DFT results

CoBi3 [#14] | r2SCAN+rVV10 | cell volume per atom 26.1 Å³ per atom
CoSn2Si2 [P1] | DFT (r2SCAN) | cell volume per atom 21.9 Å³ per atom